Relaxed structures from a DFT study of these cases:
- H2 adsorbed on amorphous SiO2 with 4.1 OH per nm², carrying the product of O-H* + CoCp2 → O-Co(C5H5)* + CpH
- the reaction Co(C5H5)* + H2 → CoH* + CpH on amorphous SiO2 with 4.1 OH per nm², carrying the product of O-H* + CoCp2 → O-Co(C5H5)* + CpH
- the reaction Co(C5H5)* + H2 → CoH(C5H5)* + H* (with that H on an atom that held the fragment) on amorphous SiO2 with 4.1 OH per nm², carrying the product of O-H* + CoCp2 → O-Co(C5H5)* + CpH

They can include metastable forms and reference structures, such as a clean host or a free molecule. Learned potentials proposed many of the starting structures, and made any amorphous part.

A slab (C5CoH16O60Si29, net moment 3 μB), relaxed in r2SCAN+rVV10 with the first 34 atoms held:
111
Lattice="12.0481 0 0 -0.1842 12.0409 0 0 0 27.5" pbc="T T F"
H 6.495 8.504 6
H 1.397 2.37 6.221
H 5.891 4.253 6.189
H 11.44 11.547 6.236
O 0.269 11.59 6.618
O 0.771 2.226 6.933
O 8.161 3.645 7.092
H 10.634 4.226 7.212
Si 6.606 3.958 7.436
Si 6.571 8.685 7.449
Si 0.771 0.764 7.654
O 7.192 10.182 7.744
H 2.94 4.14 7.884
Si 9.444 3.98 8.027
O 5.941 2.668 8.148
O 7.549 7.546 8.092
O 5.076 8.57 8.086
O 2.237 0.405 8.21
O 6.488 5.182 8.481
O 9.145 0.083 8.704
O 11.695 0.874 8.784
O 9.067 5.368 8.81
O 3.884 10.753 8.875
O 9.703 2.679 8.951
Si 7.654 6.183 8.968
Si 7.948 10.878 9
Si 3.326 0.06 9.346
Si 10.2 1.178 9.301
Si 4.285 9.267 9.312
O 8.806 9.659 9.647
O 2.968 8.441 9.835
O 6.863 11.426 10.101
O 5.329 9.28 10.562
O 2.308 11.819 10.685
Si 3.02 4.297 9.33
O 3.021 5.892 9.462
O 4.469 1.164 9.659
Si 5.363 2.512 9.664
O 4.389 3.747 9.993
O 1.813 3.589 10.148
O 7.315 6.421 10.533
Si 2.847 7.021 10.574
O 6.535 2.603 10.792
O 10.348 1.097 10.902
Si 9.193 9.47 11.218
O 1.402 6.786 11.271
O 11.732 3.28 11.53
O 10.667 10.013 11.523
O 4.131 7.031 11.583
O 9.04 3.184 11.75
Si 1.298 3.32 11.664
O 8.999 7.956 11.713
Si 7.105 11.489 11.703
Si 10.453 2.375 11.903
Si 4.963 8.402 11.913
Si 7.615 2.43 11.988
Si 7.658 7.073 11.967
Si 2.001 0.285 12.139
O 7.969 0.855 12.06
O 8.162 10.349 12.105
O 1.954 1.923 12.216
O 0.321 11.803 12.378
O 6.405 7.982 12.498
O 1.694 4.583 12.631
Si 1.17 6.133 12.748
O 5.854 11.322 12.713
Si 11.402 10.606 12.836
O 3.978 9.264 12.855
O 7.942 6.017 13.148
O 2.761 11.63 13.267
O 10.713 1.862 13.4
O 11.715 6.156 13.352
O 0.205 9.358 13.403
O 7.11 2.782 13.482
O 1.96 7.205 13.695
H 4.904 5.061 13.754
O 10.327 11.278 13.881
Si 3.367 10.282 13.957
H 3.683 2.699 14.141
Si 1.157 8.466 14.377
H 8.005 10.36 14.435
Si 5.957 11.277 14.362
Si 10.304 0.748 14.494
C 4.412 4.742 14.663
Si 8.289 6.363 14.718
O 9.711 7.158 14.736
O 7.138 10.268 14.848
O 6.25 0.736 14.914
O 8.781 1.114 14.911
Si 7.359 1.914 14.861
C 3.781 3.49 14.87
Si 11.213 6.576 14.871
O 2.286 9.503 14.885
O 4.572 10.699 14.936
H 7.057 8.204 15.176
O 7.13 7.264 15.393
O 0.157 7.756 15.432
O 8.563 5.023 15.565
O 11.29 0.805 15.774
H 7.946 4.275 15.759
O 11.279 5.309 15.869
C 4.36 5.475 15.875
H 10.394 4.929 16.006
H 4.798 6.447 16.038
O 7.129 2.916 16.089
C 3.325 3.442 16.216
H 11.292 1.604 16.304
Co 5.426 3.607 16.318
H 2.787 2.626 16.673
C 3.687 4.678 16.842
H 3.46 4.969 17.856

A slab (C5CoH18O60Si29, net moment 1 μB), relaxed in r2SCAN+rVV10 with the first 34 atoms held:
113
Lattice="12.0481 0 0 -0.1842 12.0409 0 0 0 27.5" pbc="T T F"
H 6.495 8.504 6
H 1.397 2.37 6.221
H 5.891 4.253 6.189
H 11.44 11.547 6.236
O 0.269 11.59 6.618
O 0.771 2.226 6.933
O 8.161 3.645 7.092
H 10.634 4.226 7.212
Si 6.606 3.958 7.436
Si 6.571 8.685 7.449
Si 0.771 0.764 7.654
O 7.192 10.182 7.744
H 2.94 4.14 7.884
Si 9.444 3.98 8.027
O 5.941 2.668 8.148
O 7.549 7.546 8.092
O 5.076 8.57 8.086
O 2.237 0.405 8.21
O 6.488 5.182 8.481
O 9.145 0.083 8.704
O 11.695 0.874 8.784
O 9.067 5.368 8.81
O 3.884 10.753 8.875
O 9.703 2.679 8.951
Si 7.654 6.183 8.968
Si 7.948 10.878 9
Si 3.326 0.06 9.346
Si 10.2 1.178 9.301
Si 4.285 9.267 9.312
O 8.806 9.659 9.647
O 2.968 8.441 9.835
O 6.863 11.426 10.101
O 5.329 9.28 10.562
O 2.308 11.819 10.685
Si 3.026 4.3 9.331
O 3.037 5.896 9.456
O 4.468 1.163 9.658
Si 5.364 2.509 9.66
O 4.393 3.745 9.995
O 1.819 3.605 10.16
O 7.318 6.423 10.534
Si 2.852 7.019 10.572
O 6.546 2.592 10.773
O 10.359 1.103 10.902
Si 9.191 9.472 11.22
O 1.405 6.775 11.263
O 11.742 3.287 11.54
O 10.659 10.031 11.53
O 4.132 7.031 11.584
O 9.045 3.186 11.739
Si 1.308 3.328 11.675
O 9.006 7.956 11.712
Si 7.105 11.489 11.703
Si 10.46 2.382 11.904
Si 4.967 8.401 11.913
Si 7.625 2.423 11.969
Si 7.665 7.072 11.967
Si 2.003 0.29 12.139
O 7.986 0.849 12.051
O 8.15 10.338 12.106
O 1.964 1.927 12.217
O 0.32 11.817 12.389
O 6.408 7.977 12.5
O 1.701 4.588 12.65
Si 1.171 6.137 12.746
O 5.853 11.333 12.713
Si 11.383 10.633 12.846
O 3.985 9.262 12.859
O 7.948 6.013 13.145
O 2.766 11.632 13.263
O 10.705 1.879 13.407
O 7.087 2.78 13.444
O 11.716 6.16 13.35
O 0.178 9.383 13.427
H 5.285 4.982 13.519
O 1.95 7.228 13.683
O 10.3 11.311 13.88
H 4.482 2.447 13.987
Si 3.371 10.285 13.955
C 4.664 4.657 14.34
Si 1.144 8.483 14.375
H 8.003 10.361 14.422
Si 5.958 11.286 14.363
Si 10.269 0.779 14.504
C 4.257 3.304 14.602
Si 8.299 6.337 14.72
O 9.712 7.151 14.741
O 7.142 10.282 14.85
O 6.236 0.746 14.909
O 8.753 1.175 14.922
Si 7.313 1.953 14.853
Si 11.216 6.576 14.873
O 2.284 9.51 14.881
O 4.574 10.7 14.936
H 7.055 8.16 15.203
C 4.188 5.454 15.389
O 7.131 7.219 15.41
O 0.159 7.757 15.434
O 8.59 4.989 15.547
H 4.381 6.506 15.525
H 7.95 4.25 15.749
O 11.246 0.818 15.792
C 3.466 3.288 15.788
O 11.295 5.311 15.871
O 7.046 2.991 16.036
H 10.416 4.912 15.991
H 3.016 2.418 16.241
Co 5.423 3.946 16.163
C 3.457 4.601 16.3
H 11.2 1.583 16.367
H 6.113 4.999 17.145
H 2.989 4.924 17.217
H 5.739 4.433 17.653

A slab (C5CoH18O60Si29, net moment 1 μB), relaxed in r2SCAN+rVV10 with the first 34 atoms held:
113
Lattice="12.0481 0 0 -0.1842 12.0409 0 0 0 27.5" pbc="T T F"
H 6.495 8.504 6
H 1.397 2.37 6.221
H 5.891 4.253 6.189
H 11.44 11.547 6.236
O 0.269 11.59 6.618
O 0.771 2.226 6.933
O 8.161 3.645 7.092
H 10.634 4.226 7.212
Si 6.606 3.958 7.436
Si 6.571 8.685 7.449
Si 0.771 0.764 7.654
O 7.192 10.182 7.744
H 2.94 4.14 7.884
Si 9.444 3.98 8.027
O 5.941 2.668 8.148
O 7.549 7.546 8.092
O 5.076 8.57 8.086
O 2.237 0.405 8.21
O 6.488 5.182 8.481
O 9.145 0.083 8.704
O 11.695 0.874 8.784
O 9.067 5.368 8.81
O 3.884 10.753 8.875
O 9.703 2.679 8.951
Si 7.654 6.183 8.968
Si 7.948 10.878 9
Si 3.326 0.06 9.346
Si 10.2 1.178 9.301
Si 4.285 9.267 9.312
O 8.806 9.659 9.647
O 2.968 8.441 9.835
O 6.863 11.426 10.101
O 5.329 9.28 10.562
O 2.308 11.819 10.685
Si 3.025 4.298 9.331
O 3.031 5.894 9.459
O 4.468 1.163 9.659
Si 5.364 2.51 9.661
O 4.393 3.745 9.994
O 1.819 3.596 10.156
O 7.318 6.421 10.534
Si 2.85 7.02 10.573
O 6.544 2.593 10.778
O 10.356 1.101 10.902
Si 9.191 9.472 11.22
O 1.403 6.778 11.265
O 11.739 3.286 11.534
O 10.661 10.024 11.532
O 4.131 7.031 11.583
O 9.044 3.184 11.746
Si 1.305 3.324 11.67
O 9.003 7.956 11.712
Si 7.105 11.49 11.703
Si 10.459 2.379 11.904
Si 4.964 8.401 11.913
Si 7.622 2.425 11.976
Si 7.662 7.074 11.967
Si 2.002 0.286 12.14
O 7.982 0.851 12.055
O 8.153 10.342 12.106
O 1.958 1.923 12.219
O 0.322 11.806 12.388
O 6.407 7.982 12.497
O 1.701 4.585 12.642
Si 1.171 6.135 12.746
O 5.851 11.333 12.711
Si 11.388 10.622 12.848
O 3.982 9.265 12.857
O 7.942 6.019 13.15
O 2.764 11.631 13.266
O 10.717 1.872 13.403
O 11.717 6.153 13.352
O 0.181 9.371 13.429
O 7.088 2.783 13.453
O 1.955 7.217 13.687
H 4.236 2.686 13.827
H 5.657 4.972 13.935
O 10.309 11.303 13.884
Si 3.37 10.283 13.957
Si 1.15 8.472 14.379
H 8.003 10.368 14.419
Si 5.957 11.288 14.361
Si 10.28 0.773 14.502
C 4.131 3.458 14.573
C 4.897 4.674 14.642
Si 8.289 6.362 14.724
O 9.713 7.154 14.741
O 7.141 10.282 14.845
O 6.244 0.747 14.91
O 8.764 1.169 14.916
Si 7.326 1.951 14.859
Si 11.213 6.57 14.872
O 2.284 9.507 14.883
O 4.574 10.703 14.936
H 7.058 8.21 15.164
O 7.13 7.272 15.389
O 0.162 7.744 15.437
O 8.541 5.017 15.566
C 3.286 3.419 15.689
O 11.254 0.822 15.792
H 7.894 4.284 15.766
C 4.471 5.413 15.782
O 11.273 5.298 15.866
H 2.609 2.62 15.95
H 10.386 4.92 15.997
O 7.067 2.967 16.061
H 4.873 6.361 16.102
Co 5.29 3.559 16.318
H 11.169 1.572 16.384
C 3.515 4.621 16.456
H 3.03 4.869 17.387
H 5.079 2.509 17.499
H 5.273 3.241 17.883

A slab (C5CoH16O60Si29, net moment 3 μB), relaxed in r2SCAN+rVV10 with the first 34 atoms held:
111
Lattice="12.0481 0 0 -0.1842 12.0409 0 0 0 27.5" pbc="T T F"
H 6.495 8.504 6
H 1.397 2.37 6.221
H 5.891 4.253 6.189
H 11.44 11.547 6.236
O 0.269 11.59 6.618
O 0.771 2.226 6.933
O 8.161 3.645 7.092
H 10.634 4.226 7.212
Si 6.606 3.958 7.436
Si 6.571 8.685 7.449
Si 0.771 0.764 7.654
O 7.192 10.182 7.744
H 2.94 4.14 7.884
Si 9.444 3.98 8.027
O 5.941 2.668 8.148
O 7.549 7.546 8.092
O 5.076 8.57 8.086
O 2.237 0.405 8.21
O 6.488 5.182 8.481
O 9.145 0.083 8.704
O 11.695 0.874 8.784
O 9.067 5.368 8.81
O 3.884 10.753 8.875
O 9.703 2.679 8.951
Si 7.654 6.183 8.968
Si 7.948 10.878 9
Si 3.326 0.06 9.346
Si 10.2 1.178 9.301
Si 4.285 9.267 9.312
O 8.806 9.659 9.647
O 2.968 8.441 9.835
O 6.863 11.426 10.101
O 5.329 9.28 10.562
O 2.308 11.819 10.685
Si 3.019 4.298 9.33
O 3.021 5.893 9.463
O 4.469 1.163 9.659
Si 5.363 2.511 9.663
O 4.387 3.745 9.993
O 1.811 3.592 10.149
O 7.315 6.424 10.532
Si 2.846 7.021 10.575
O 6.532 2.601 10.795
O 10.348 1.096 10.902
Si 9.193 9.471 11.218
O 1.401 6.789 11.27
O 11.73 3.279 11.53
O 10.666 10.018 11.521
O 4.13 7.031 11.583
O 9.038 3.183 11.745
Si 1.296 3.322 11.664
O 9 7.957 11.713
Si 7.104 11.488 11.703
Si 10.451 2.374 11.903
Si 4.963 8.402 11.913
Si 7.617 2.427 11.987
Si 7.661 7.072 11.966
Si 2.002 0.289 12.138
O 7.971 0.852 12.059
O 8.159 10.345 12.106
O 1.956 1.926 12.216
O 0.32 11.811 12.377
O 6.403 7.975 12.502
O 1.684 4.587 12.632
Si 1.165 6.137 12.747
O 5.853 11.321 12.713
Si 11.4 10.613 12.833
O 3.979 9.264 12.856
O 7.948 6.011 13.14
O 2.76 11.632 13.266
O 10.706 1.864 13.402
O 11.71 6.164 13.351
O 0.206 9.366 13.398
O 7.113 2.777 13.481
H 4.235 3.188 13.548
O 1.955 7.21 13.695
O 10.323 11.282 13.878
H 5.124 5.679 14.006
Si 3.366 10.284 13.956
C 4.071 3.762 14.447
Si 1.154 8.474 14.374
H 7.995 10.335 14.424
Si 5.957 11.273 14.363
Si 10.3 0.75 14.497
C 4.551 5.073 14.692
Si 8.3 6.33 14.714
O 9.707 7.151 14.744
O 7.132 10.259 14.849
O 6.25 0.732 14.915
O 8.78 1.119 14.923
Si 7.353 1.911 14.864
Si 11.215 6.582 14.874
O 2.284 9.507 14.884
O 4.57 10.698 14.937
H 7.022 8.125 15.208
O 7.12 7.186 15.414
O 0.151 7.77 15.43
O 8.604 4.976 15.53
C 3.404 3.304 15.608
H 2.959 2.328 15.737
H 7.985 4.235 15.745
O 11.292 0.803 15.772
O 11.301 5.319 15.876
H 10.426 4.913 15.995
C 4.177 5.438 16.015
O 7.109 2.923 16.082
Co 5.475 3.795 16.198
H 11.286 1.593 16.315
H 4.388 6.384 16.49
C 3.466 4.336 16.587
H 3.026 4.305 17.572

A slab (C5CoH18O60Si29, net moment 1 μB), relaxed in r2SCAN+rVV10 with the first 34 atoms held:
113
Lattice="12.0481 0 0 -0.1842 12.0409 0 0 0 27.5" pbc="T T F"
H 6.495 8.504 6
H 1.397 2.37 6.221
H 5.891 4.253 6.189
H 11.44 11.547 6.236
O 0.269 11.59 6.618
O 0.771 2.226 6.933
O 8.161 3.645 7.092
H 10.634 4.226 7.212
Si 6.606 3.958 7.436
Si 6.571 8.685 7.449
Si 0.771 0.764 7.654
O 7.192 10.182 7.744
H 2.94 4.14 7.884
Si 9.444 3.98 8.027
O 5.941 2.668 8.148
O 7.549 7.546 8.092
O 5.076 8.57 8.086
O 2.237 0.405 8.21
O 6.488 5.182 8.481
O 9.145 0.083 8.704
O 11.695 0.874 8.784
O 9.067 5.368 8.81
O 3.884 10.753 8.875
O 9.703 2.679 8.951
Si 7.654 6.183 8.968
Si 7.948 10.878 9
Si 3.326 0.06 9.346
Si 10.2 1.178 9.301
Si 4.285 9.267 9.312
O 8.806 9.659 9.647
O 2.968 8.441 9.835
O 6.863 11.426 10.101
O 5.329 9.28 10.562
O 2.308 11.819 10.685
Si 3.025 4.3 9.331
O 3.036 5.896 9.456
O 4.468 1.163 9.658
Si 5.364 2.509 9.66
O 4.393 3.745 9.995
O 1.818 3.605 10.16
O 7.318 6.423 10.534
Si 2.851 7.019 10.572
O 6.545 2.593 10.774
O 10.359 1.103 10.902
Si 9.191 9.472 11.22
O 1.405 6.775 11.264
O 11.742 3.287 11.539
O 10.659 10.031 11.53
O 4.133 7.031 11.584
O 9.045 3.187 11.738
Si 1.308 3.327 11.675
O 9.005 7.956 11.712
Si 7.105 11.489 11.703
Si 10.46 2.382 11.903
Si 4.967 8.401 11.913
Si 7.625 2.424 11.969
Si 7.665 7.073 11.967
Si 2.003 0.29 12.139
O 7.984 0.85 12.052
O 8.151 10.339 12.106
O 1.964 1.927 12.217
O 0.32 11.816 12.388
O 6.407 7.977 12.5
O 1.701 4.588 12.65
Si 1.171 6.137 12.747
O 5.853 11.332 12.712
Si 11.384 10.632 12.845
O 3.985 9.262 12.859
O 7.947 6.013 13.145
O 2.765 11.632 13.263
O 10.705 1.879 13.406
O 7.09 2.782 13.445
O 11.716 6.161 13.35
O 0.18 9.382 13.425
H 5.28 5.032 13.563
O 1.951 7.227 13.684
O 10.301 11.309 13.88
H 4.501 2.478 13.968
Si 3.37 10.285 13.955
C 4.662 4.681 14.375
Si 1.145 8.482 14.375
H 8.003 10.362 14.425
Si 5.958 11.286 14.363
Si 10.27 0.777 14.503
C 4.268 3.318 14.604
Si 8.298 6.337 14.72
O 9.711 7.151 14.74
O 6.235 0.747 14.907
O 8.754 1.171 14.921
Si 7.315 1.951 14.853
Si 11.216 6.577 14.872
O 2.284 9.51 14.881
O 7.141 10.282 14.851
O 4.574 10.7 14.936
H 7.051 8.158 15.202
C 4.178 5.446 15.445
O 7.129 7.217 15.41
O 0.158 7.758 15.434
O 8.591 4.988 15.546
H 4.36 6.497 15.607
H 7.952 4.249 15.749
O 11.248 0.818 15.79
C 3.476 3.265 15.789
O 11.295 5.312 15.871
O 7.052 2.987 16.04
H 10.415 4.912 15.99
H 3.037 2.379 16.22
Co 5.428 3.933 16.181
C 3.454 4.565 16.333
H 11.207 1.588 16.361
H 6.113 4.972 17.182
H 2.981 4.86 17.257
H 5.744 4.395 17.68

A slab (C5CoH18O60Si29, net moment 1 μB), relaxed in r2SCAN+rVV10 with the first 34 atoms held:
113
Lattice="12.0481 0 0 -0.1842 12.0409 0 0 0 27.5" pbc="T T F"
H 6.495 8.504 6
H 1.397 2.37 6.221
H 5.891 4.253 6.189
H 11.44 11.547 6.236
O 0.269 11.59 6.618
O 0.771 2.226 6.933
O 8.161 3.645 7.092
H 10.634 4.226 7.212
Si 6.606 3.958 7.436
Si 6.571 8.685 7.449
Si 0.771 0.764 7.654
O 7.192 10.182 7.744
H 2.94 4.14 7.884
Si 9.444 3.98 8.027
O 5.941 2.668 8.148
O 7.549 7.546 8.092
O 5.076 8.57 8.086
O 2.237 0.405 8.21
O 6.488 5.182 8.481
O 9.145 0.083 8.704
O 11.695 0.874 8.784
O 9.067 5.368 8.81
O 3.884 10.753 8.875
O 9.703 2.679 8.951
Si 7.654 6.183 8.968
Si 7.948 10.878 9
Si 3.326 0.06 9.346
Si 10.2 1.178 9.301
Si 4.285 9.267 9.312
O 8.806 9.659 9.647
O 2.968 8.441 9.835
O 6.863 11.426 10.101
O 5.329 9.28 10.562
O 2.308 11.819 10.685
Si 3.025 4.298 9.331
O 3.031 5.894 9.459
O 4.468 1.163 9.659
Si 5.364 2.51 9.661
O 4.393 3.745 9.994
O 1.819 3.596 10.156
O 7.318 6.421 10.534
Si 2.85 7.02 10.573
O 6.544 2.593 10.777
O 10.356 1.101 10.902
Si 9.191 9.472 11.22
O 1.403 6.779 11.265
O 11.739 3.286 11.534
O 10.661 10.024 11.533
O 4.131 7.031 11.583
O 9.044 3.184 11.746
Si 1.305 3.324 11.671
O 9.003 7.956 11.712
Si 7.105 11.49 11.703
Si 10.46 2.38 11.904
Si 4.964 8.401 11.913
Si 7.622 2.425 11.975
Si 7.662 7.074 11.967
Si 2.002 0.286 12.14
O 7.982 0.851 12.055
O 8.153 10.342 12.106
O 1.958 1.924 12.219
O 0.322 11.807 12.388
O 6.407 7.982 12.497
O 1.701 4.585 12.642
Si 1.171 6.135 12.746
O 5.851 11.333 12.711
Si 11.388 10.622 12.848
O 3.983 9.265 12.857
O 7.943 6.02 13.15
O 2.764 11.631 13.265
O 10.716 1.873 13.403
O 11.717 6.154 13.352
O 0.181 9.371 13.43
O 7.088 2.784 13.452
O 1.954 7.218 13.687
H 4.245 2.691 13.814
H 5.664 4.978 13.927
O 10.309 11.304 13.884
Si 3.37 10.283 13.957
Si 1.15 8.473 14.38
H 8.004 10.371 14.422
Si 5.957 11.289 14.361
Si 10.279 0.774 14.502
C 4.136 3.464 14.56
C 4.902 4.68 14.631
Si 8.289 6.363 14.724
O 9.714 7.155 14.741
O 7.141 10.283 14.845
O 6.243 0.748 14.909
O 8.763 1.171 14.916
Si 7.325 1.953 14.859
Si 11.214 6.57 14.872
O 2.284 9.506 14.883
O 4.574 10.703 14.936
H 7.059 8.212 15.164
O 7.131 7.273 15.389
O 0.163 7.744 15.438
O 8.54 5.018 15.566
C 3.287 3.424 15.672
O 11.253 0.822 15.793
H 7.893 4.285 15.766
C 4.47 5.42 15.769
H 2.61 2.625 15.931
O 11.273 5.298 15.866
H 10.386 4.92 15.998
O 7.064 2.969 16.059
H 4.87 6.368 16.09
Co 5.288 3.567 16.311
H 11.164 1.57 16.387
C 3.513 4.627 16.439
H 3.022 4.876 17.369
H 5.077 2.523 17.496
H 5.27 3.258 17.876

A slab (C5CoH16O60Si29, net moment 1 μB), relaxed in r2SCAN+rVV10 with the first 34 atoms held:
111
Lattice="12.0481 0 0 -0.1842 12.0409 0 0 0 27.5" pbc="T T F"
H 6.495 8.504 6
H 1.397 2.37 6.221
H 5.891 4.253 6.189
H 11.44 11.547 6.236
O 0.269 11.59 6.618
O 0.771 2.226 6.933
O 8.161 3.645 7.092
H 10.634 4.226 7.212
Si 6.606 3.958 7.436
Si 6.571 8.685 7.449
Si 0.771 0.764 7.654
O 7.192 10.182 7.744
H 2.94 4.14 7.884
Si 9.444 3.98 8.027
O 5.941 2.668 8.148
O 7.549 7.546 8.092
O 5.076 8.57 8.086
O 2.237 0.405 8.21
O 6.488 5.182 8.481
O 9.145 0.083 8.704
O 11.695 0.874 8.784
O 9.067 5.368 8.81
O 3.884 10.753 8.875
O 9.703 2.679 8.951
Si 7.654 6.183 8.968
Si 7.948 10.878 9
Si 3.326 0.06 9.346
Si 10.2 1.178 9.301
Si 4.285 9.267 9.312
O 8.806 9.659 9.647
O 2.968 8.441 9.835
O 6.863 11.426 10.101
O 5.329 9.28 10.562
O 2.308 11.819 10.685
Si 3.022 4.298 9.33
O 3.028 5.894 9.458
O 4.469 1.163 9.659
Si 5.363 2.511 9.662
O 4.39 3.746 9.994
O 1.815 3.597 10.155
O 7.317 6.422 10.533
Si 2.849 7.02 10.572
O 6.539 2.597 10.784
O 10.353 1.1 10.903
Si 9.193 9.472 11.219
O 1.404 6.78 11.267
O 11.737 3.283 11.538
O 10.664 10.023 11.527
O 4.132 7.03 11.581
O 9.042 3.184 11.745
Si 1.304 3.324 11.671
O 9.003 7.956 11.712
Si 7.105 11.488 11.703
Si 10.457 2.378 11.905
Si 4.964 8.401 11.913
Si 7.62 2.427 11.98
Si 7.662 7.074 11.966
Si 2.003 0.287 12.14
O 7.974 0.852 12.059
O 8.158 10.344 12.106
O 1.96 1.924 12.217
O 0.322 11.81 12.385
O 6.406 7.981 12.498
O 1.699 4.585 12.642
Si 1.171 6.135 12.748
O 5.852 11.322 12.71
Si 11.393 10.619 12.842
O 3.978 9.262 12.855
O 7.944 6.017 13.146
O 2.764 11.63 13.265
O 10.707 1.869 13.405
O 11.716 6.157 13.351
O 0.191 9.369 13.416
O 7.098 2.782 13.465
O 1.955 7.216 13.689
H 4.23 2.791 13.803
H 5.362 5.253 13.837
O 10.313 11.295 13.881
Si 3.368 10.281 13.956
Si 1.151 8.473 14.377
H 8.001 10.35 14.414
Si 5.958 11.275 14.36
Si 10.286 0.763 14.502
C 4.108 3.529 14.581
C 4.711 4.85 14.599
Si 8.292 6.357 14.719
O 9.712 7.156 14.738
O 7.141 10.269 14.844
O 6.245 0.735 14.907
O 8.769 1.148 14.924
Si 7.334 1.928 14.855
Si 11.214 6.575 14.872
O 2.283 9.507 14.883
O 4.574 10.694 14.935
H 7.053 8.19 15.183
O 7.127 7.249 15.395
O 0.158 7.754 15.434
O 8.571 5.01 15.555
O 11.269 0.81 15.784
C 3.356 3.378 15.762
H 7.933 4.28 15.756
C 4.317 5.494 15.788
O 11.284 5.308 15.869
H 10.401 4.921 15.998
H 2.812 2.496 16.062
O 7.07 2.954 16.058
H 4.643 6.469 16.112
Co 5.402 3.714 16.157
H 11.229 1.582 16.352
C 3.522 4.57 16.531
H 3.115 4.744 17.517

A slab (C5CoH16O60Si29, net moment 3 μB), relaxed in r2SCAN+rVV10 with the first 34 atoms held:
111
Lattice="12.0481 0 0 -0.1842 12.0409 0 0 0 27.5" pbc="T T F"
H 6.495 8.504 6
H 1.397 2.37 6.221
H 5.891 4.253 6.189
H 11.44 11.547 6.236
O 0.269 11.59 6.618
O 0.771 2.226 6.933
O 8.161 3.645 7.092
H 10.634 4.226 7.212
Si 6.606 3.958 7.436
Si 6.571 8.685 7.449
Si 0.771 0.764 7.654
O 7.192 10.182 7.744
H 2.94 4.14 7.884
Si 9.444 3.98 8.027
O 5.941 2.668 8.148
O 7.549 7.546 8.092
O 5.076 8.57 8.086
O 2.237 0.405 8.21
O 6.488 5.182 8.481
O 9.145 0.083 8.704
O 11.695 0.874 8.784
O 9.067 5.368 8.81
O 3.884 10.753 8.875
O 9.703 2.679 8.951
Si 7.654 6.183 8.968
Si 7.948 10.878 9
Si 3.326 0.06 9.346
Si 10.2 1.178 9.301
Si 4.285 9.267 9.312
O 8.806 9.659 9.647
O 2.968 8.441 9.835
O 6.863 11.426 10.101
O 5.329 9.28 10.562
O 2.308 11.819 10.685
Si 3.02 4.297 9.33
O 3.021 5.892 9.462
O 4.469 1.164 9.659
Si 5.363 2.512 9.664
O 4.389 3.747 9.993
O 1.813 3.589 10.148
O 7.316 6.421 10.533
Si 2.847 7.021 10.574
O 6.535 2.603 10.792
O 10.349 1.097 10.902
Si 9.193 9.47 11.218
O 1.402 6.786 11.27
O 11.732 3.281 11.53
O 10.667 10.013 11.523
O 4.131 7.031 11.582
O 9.04 3.184 11.749
Si 1.298 3.32 11.664
O 8.999 7.956 11.713
Si 7.105 11.489 11.703
Si 10.453 2.375 11.903
Si 4.963 8.402 11.913
Si 7.616 2.43 11.988
Si 7.659 7.073 11.967
Si 2.001 0.285 12.139
O 7.969 0.855 12.06
O 8.162 10.349 12.105
O 1.953 1.922 12.216
O 0.322 11.803 12.379
O 6.405 7.982 12.498
O 1.695 4.583 12.631
Si 1.17 6.133 12.747
O 5.854 11.323 12.713
Si 11.401 10.606 12.836
O 3.979 9.264 12.855
O 7.942 6.018 13.149
O 2.761 11.63 13.267
O 10.713 1.863 13.4
O 11.716 6.155 13.352
O 0.204 9.358 13.405
O 7.11 2.783 13.481
H 4.894 5.02 13.729
O 1.961 7.206 13.694
O 10.326 11.279 13.881
Si 3.368 10.282 13.957
H 3.664 2.672 14.17
Si 1.158 8.466 14.377
H 8.006 10.364 14.435
Si 5.957 11.278 14.362
Si 10.304 0.749 14.494
C 4.407 4.722 14.647
Si 8.289 6.366 14.718
O 9.713 7.159 14.736
O 7.139 10.27 14.848
O 6.25 0.738 14.914
O 8.781 1.115 14.911
Si 7.358 1.915 14.861
C 3.772 3.476 14.883
Si 11.214 6.575 14.872
O 2.287 9.503 14.885
O 4.573 10.699 14.936
H 7.062 8.21 15.175
O 7.132 7.27 15.392
O 0.158 7.754 15.433
O 8.561 5.026 15.567
O 11.29 0.806 15.774
H 7.945 4.278 15.759
C 4.368 5.477 15.845
O 11.278 5.308 15.869
H 10.392 4.931 16.007
H 4.814 6.449 15.988
O 7.128 2.918 16.088
C 3.322 3.457 16.232
H 11.293 1.606 16.303
Co 5.424 3.608 16.319
H 2.78 2.654 16.707
C 3.697 4.702 16.832
H 3.479 5.014 17.842
